First-principles data

crystal	space group	case	method	remark	result
Rb3V2F9	P63/mmc	-	PBE+U	-	highest spin magnetic moment among all atomic sites 1.890 Bohr magnetons
Co4Nb2TaTi	Amm2, No. 38	-	r²SCAN	doubtful: it includes the strain energy of another functional's geometry	heat of formation -0.1 eV atom⁻¹
ordered In1.5Al0.5O3	R-3, No. 148	R3 ordering, 12% unlike pairs	MACE-MPA-0 (machine-learned potential)	-	transverse sound velocity vt of the polycrystalline aggregate 3.249 km/s; θD^el 472.4 K
HgZn3S3Se	P3m1	-	optB88-vdW	-	hole conductivity effective mass (directional harmonic mean) 0.369 m_e